Simulation summary

formula & space group & theory & remark & calculated band gap [eV] \\
\hline
Ga$_3$As$_2$Sb & Imm2 & PBEsol+D3 & doubtful: the gap is so narrow that the bands may be crossed or inverted & 0.06 \\